Computed values

Experimentally, Bi2 Se3 (R-3m) has a density of 7.5 g/cm³ (hexagonal, 298 K) and a = 4.14, c = 28.6 Å (Sb2Te3 type). DFT (r2SCAN) gives Bi2 Se3 [#166] a theoretical density of 7.871 g/cc, an average nearest-neighbour interatomic distance of 2.905 Å, a length of lattice vector a of 4.143 Å, a unit-cell edge length c of 27.88 Å and an avg. NN distance at the Se site (6 neighbors) of 2.934 Å.

r²SCAN+rVV10 predicts that Pt2 Se3 [#166] has a theoretical density of 10.67 g/cc, an average nearest-neighbour interatomic distance of 2.511 Å, a length of lattice vector a of 3.733 Å, a unit-cell edge length c of 24.26 Å and an avg. NN distance at the Pt site (6 neighbors) of 2.584 Å.

DFT (r2SCAN) gives BaPtS3 [P63/mmc] a theoretical density of 5.971 g/cc, an average nearest-neighbour interatomic distance of 2.587 Å, a length of lattice vector a of 6.679 Å, a unit-cell edge length c of 6.171 Å and an avg. NN distance at the Pt site (6 neighbors) of 2.399 Å.

DFT (r2SCAN) gives Al4 Fe1 Ir2 [#131] a theoretical density of 9.145 g/cc, an average nearest-neighbour interatomic distance of 2.489 Å, a length of lattice vector a of 5.849 Å and a unit-cell edge length c of 5.819 Å.

hybrid DFT (HSE06) gives MgCdTe2 [P1] (Cm order with 58% unlike pairs) a theoretical density of 4.713 g/cc and an average nearest-neighbour interatomic distance of 2.807 Å.

DFT (r2SCAN) gives Al3PAs2 [P-3m1] a theoretical density of 4.153 g/cc, an average nearest-neighbour interatomic distance of 2.574 Å, a length of lattice vector a of 3.653 Å, a unit-cell edge length c of 9.057 Å and an avg. NN distance at the Al site (6 neighbors) of 2.594 Å.

Experimentally, NaYbO2 (R-3m) has a = 3.35, c = 16.53 Å (α-NaFeO2 type). hybrid DFT (HSE06) predicts that NaYbO2 [R-3m] has a theoretical density of 7.236 g/cc, an average nearest-neighbour interatomic distance of 2.296 Å, a length of lattice vector a of 3.316 Å, a unit-cell edge length c of 16.48 Å and an avg. NN distance at the Na site (6 neighbors) of 2.499 Å.

Measurements on unstrained TiH2 (fcc, Fm-3m) find a density of 3.752 g/cm³. DFT (r2SCAN) gives delta-TiH<sub>2</sub> [#225] (+1% uniaxial strain along [110]) a theoretical density of 3.889 g/cc, an average nearest-neighbour interatomic distance of 1.900 Å, a minimum first-shell distance around Ti of 1.900 Å, a d<sub>max</sub> from Ti to its first coordination shell of 1.914 Å and an average transverse strain of -0.744 %.

DFT (r2SCAN) predicts that Pb3HgS4 [P4/mmm] has a theoretical density of 7.762 g/cc, an average nearest-neighbour interatomic distance of 2.812 Å, a length of lattice vector a of 4.183 Å, a unit-cell edge length c of 11.62 Å and an avg. NN distance at the Hg site (6 neighbors) of 2.882 Å.

DFT (r2SCAN) predicts that Ni1 O6 Sr2 Ta1 [#225] (spins alternating (001) planes) has a theoretical density of 7.038 g/cc and an average nearest-neighbour interatomic distance of 2.114 Å.

DFT (r2SCAN) gives Ag3 Co5 Sn4 Zr4 [#215] a theoretical density of 8.915 g/cc, an average nearest-neighbour interatomic distance of 2.760 Å, a length of lattice vector a of 6.476 Å and an avg. NN distance at the Co site (8 neighbors) of 2.790 Å.

DFT (r2SCAN) gives Al1 Ga1 Pd2 Sr1 [#119] a theoretical density of 6.533 g/cc, an average nearest-neighbour interatomic distance of 2.692 Å, a length of lattice vector a of 4.254 Å, a unit-cell edge length c of 11.16 Å and an avg. NN distance at the Pd site (5 neighbors) of 2.592 Å.

DFT (r2SCAN) predicts that ordered GaAs<sub>0.4</sub>Sb<sub>0.6</sub> [#166] has a theoretical density of 6.595 g/cc, an average nearest-neighbour interatomic distance of 2.732 Å, a length of lattice vector a of 3.884 Å, a unit-cell edge length c of 49.94 Å and an avg. NN distance at the Ga site (6 neighbors) of 2.797 Å.

DFT-PBEsol gives Cu2 Dy1 Sn2 [#139] a theoretical density of 8.671 g/cc, an average nearest-neighbour interatomic distance of 2.702 Å, a length of lattice vector a of 4.253 Å, a unit-cell edge length c of 11.16 Å and an avg. NN distance at the Sn site (5 neighbors) of 2.593 Å.

Experiment gives Lu1 Si2 (phase not stated) a density of 7.8 g/cm³ (X-ray). DFT (r2SCAN) gives Lu1 Si2 [#141] a theoretical density of 7.027 g/cc, an average nearest-neighbour interatomic distance of 2.540 Å, a length of lattice vector a of 3.817 Å, a unit-cell edge length c of 15.00 Å and an avg. NN distance at the Lu site (12 neighbors) of 3.031 Å.

Measurements on Al2 O3 (P63/mmc) find a density of 3.35 g/cm³ (χ) and a = 5.63 Å (χ). DFT-PBEsol gives Al2 O3 [#194] a theoretical density of 3.722 g/cc, an average nearest-neighbour interatomic distance of 1.869 Å, a length of lattice vector a of 3.021 Å, a unit-cell edge length c of 11.51 Å and a mean first-shell distance ⟨R⟩ for the Al site of 1.909 Å.

DFT-PBEsol gives Al2 Ir2 Mn1 Nb2 Ni1 [#115] a theoretical density of 10.94 g/cc, an average nearest-neighbour interatomic distance of 2.620 Å, a length of lattice vector a of 4.288 Å, a unit-cell edge length c of 6.090 Å and an avg. NN distance at the Nb site (8 neighbors) of 2.630 Å.

DFT (r2SCAN) predicts that Cu1 In4 [#229] has a theoretical density of 7.182 g/cc, an average nearest-neighbour interatomic distance of 2.698 Å, a length of lattice vector a of 6.230 Å and an avg. NN distance at the Cu site (8 neighbors) of 2.698 Å.

hybrid DFT (HSE06) gives Ba2 O6 Sn1 Ti1 [#225] (-1.5% uniaxial strain along [110]) a theoretical density of 6.767 g/cc, an average nearest-neighbour interatomic distance of 2.149 Å, a minimum first-shell distance around Sn of 2.063 Å, a d<sub>max</sub> from Sn to its first coordination shell of 2.083 Å and an average transverse strain of 0.397 %.

r²SCAN+rVV10 predicts that ordered MoTe<sub>1.25</sub>S<sub>0.75</sub> [#8] has a theoretical density of 6.749 g/cc, an average nearest-neighbour interatomic distance of 2.534 Å, a length of lattice vector a of 28.09 Å, a b-axis length of 3.395 Å, a unit-cell edge length c of 5.837 Å and an angle between the a and c axes of the conventional cell of 98.72 degrees.

DFT (r2SCAN) gives Na3 Ni1 O2 [#136] a theoretical density of 2.931 g/cc, an average nearest-neighbour interatomic distance of 2.051 Å, a length of lattice vector a of 5.492 Å, a unit-cell edge length c of 5.998 Å and a mean first-shell distance ⟨R⟩ for the Na site of 2.395 Å.

DFT (r2SCAN) predicts that Cr3 Hf1 N2 [#99] (remark: doubtful) has a theoretical density of 8.736 g/cc, an average nearest-neighbour interatomic distance of 2.061 Å, a length of lattice vector a of 3.078 Å, a unit-cell edge length c of 7.272 Å and a mean first-shell distance ⟨R⟩ for the Cr site of 2.125 Å.

hybrid DFT (HSE06) predicts that YCr2AlO6 [R3] (R3 order with 12% unlike pairs) (remark: not the ground state) has a theoretical density of 5.099 g/cc, an average nearest-neighbour interatomic distance of 1.960 Å, a length of lattice vector a of 5.116 Å and a unit-cell edge length c of 27.23 Å.

DFT-PBEsol predicts that Al1 Cu5 Pt2 [#12] has a theoretical density of 12.05 g/cc, an average nearest-neighbour interatomic distance of 2.560 Å, a length of lattice vector a of 8.441 Å, a b-axis length of 3.651 Å, a unit-cell edge length c of 7.296 Å and an angle between the a and c axes of the conventional cell of 115.8 degrees.